Simulation summary

crystal  functional  remark  result
Fddd BaAu2P4(001) on top of F-43m GaAs(110)  r2SCAN+rVV10  -  shortest distance across 2.35 Å
ML SnS/Tl(0001) interface  r2SCAN+rVV10 with HSE06 band edges  this method failed a lab check: a barrier's change between two contacts, against spectra  electron barrier 0.635 eV; hole barrier 1.503 eV